First-principles data

When hydrogen at an interstitial site in schafarzikite-type MgSb2O4 is calculated with DD-RSH-CAM, the ε(1+/1-) − E_v is 3.60 eV and the E_c − ε(1+/1-) is 0.67 eV.